Simulation summary

Formula	System	Functional	Remark	lg(k_f/s⁻¹) at 200 °C, site-normalised, unit coverages	lg(k_f/s⁻¹) at 300 °C, site-normalised, unit coverages	lg(k_f/s⁻¹) at 400 °C, site-normalised, unit coverages
the reaction Ir(CH2CHCH2)3* + O* → Ir(CH2CHCH2)2(CH2CHCH)* + OH* on Ir(111) precovered with 5.0 O per nm²	1.61 nm² cell	harmonic transition-state theory on optB88-vdW//rev-vdW-DF2	the same calculation in rev-vdW-DF2 missed its lab check on clean surfaces' barriers; the barrier may be too high, as the path starts above the reactants' lowest state; may be too fast, as any rise to the separated fragments isn't counted	1.1	3.2	4.7